Within harmonic transition-state theory on optB88-vdW//rev-vdW-DF2, the reaction Rh(acac)(cod)* → Rh(cyclo[CH2CH2CHCHCH2CHCHCH])(acac)* + H* on Rh(211) precovered with 5.6 CH3 per nm² (1.78 nm² cell, acac: acetylacetonate, cod: 1,5-cyclooctadiene) (remark: the same calculation in rev-vdW-DF2 missed its lab check on clean surfaces' barriers; may be too fast, as any rise to the separated fragments isn't counted) is found to have a log10 of the forward rate constant in s⁻¹ (200 °C) of 0.2, a log10 of the forward rate constant in s⁻¹ (300 °C) of 2.3, a log10 of the forward rate constant in s⁻¹ (400 °C) of 3.8 and a log10 of the reaction probability per collision from the gas (300 °C, if the layer doesn't block it) of -7.6.
Within harmonic transition-state theory on r2SCAN+rVV10//rev-vdW-DF2, the reaction Ru(cyclo[CH2CHCHCHCHCH])(cymene)* → Ru(cymene)* + cyclo[CH2CHCHCHCHCH]* on Ru(10-11) (cymene: p-cymene) (remark: the same calculation in rev-vdW-DF2 missed its lab check on barriers; an adsorbate's ring lies on the surface, and has nearly left its metal; only an estimate, as no saddle converged) is found to have a log10 of the forward rate constant in s⁻¹ (200 °C) of 11.0, a log10 of the forward rate constant in s⁻¹ (300 °C) of 11.3 and a log10 of the forward rate constant in s⁻¹ (400 °C) of 11.5.
Within harmonic transition-state theory on r2SCAN+rVV10//rev-vdW-DF2, the cleavage reaction H₂O₂(a) → 2 OH(a) on the N(CH₃)₂-covered Mo(110) facet (4.5 N(CH₃)₂ per square nanometre) (cell cross-section 1.12 nm^2) (remark: the same calculation in rev-vdW-DF2 missed its lab check on clean surfaces' barriers; the layer rearranges into a higher form than its reference, and a lower one may exist; only an estimate, as no saddle converged) is found to have a log10 of the forward rate constant in s⁻¹ (200 °C) of 13.0, a log10 of the forward rate constant in s⁻¹ (300 °C) of 13.0, a log10 of the forward rate constant in s⁻¹ (400 °C) of 13.0 and a log10 of the backward rate constant in s⁻¹ (300 °C, per site at unit coverages) of -34.7.
the reaction CH2C* → CH2* + C* on Co/Si-terminated CoSi2(110) was studied in harmonic transition-state theory on r2SCAN+rVV10//rev-vdW-DF2 (remark: the same calculation in rev-vdW-DF2 missed its lab check on barriers), where its log10 of the forward rate constant in s⁻¹ (200 °C) equals -2.5, its log10 of the forward rate constant in s⁻¹ (300 °C) equals 0.2, its log10 of the forward rate constant in s⁻¹ (400 °C) equals 2.1 and its log10 of the backward rate constant in s⁻¹ (300 °C, per site at unit coverages) equals -1.3.
the reaction N2O* → N2* + O* on Ir(111) precovered with 1.9 (Cp) per nm² (1.61 nm² cell) was studied in harmonic transition-state theory on rev-vdW-DF2 (remark: this method missed its lab check on clean surfaces' barriers; the layer rearranges into a lower form than its reference; the layer has a lower arrangement that the search missed; counts from the reactant's rearranged layer; the top may be too high, as its layer is in a higher form than the reactant's), where its log10 of the forward rate constant in s⁻¹ (200 °C) equals 11.9, its log10 of the forward rate constant in s⁻¹ (300 °C) equals 12.1 and its log10 of the forward rate constant in s⁻¹ (400 °C) equals 12.3.
Within harmonic transition-state theory on optB88-vdW//rev-vdW-DF2, the reaction Al(CH3CH(CH2)CH3)3* → Al(CH3CH(CH2)CH3)2* + CH3CH(CH2)CH3* on Al-terminated θ-CuAl2(001) precovered with 1.6 Me-amd per nm² (1.83 nm² cell, Me-amd: N,N'-dimethylacetamidinate) (remark: the same calculation in rev-vdW-DF2 missed its lab check on clean surfaces' barriers; may be too fast, as any rise to the separated fragments isn't counted) is found to have a log10 of the forward rate constant in s⁻¹ (200 °C) of 8.6, a log10 of the forward rate constant in s⁻¹ (300 °C) of 9.2, a log10 of the forward rate constant in s⁻¹ (400 °C) of 9.6 and a log10 of the reaction probability per collision from the gas (300 °C, if the layer doesn't block it) of 0.0.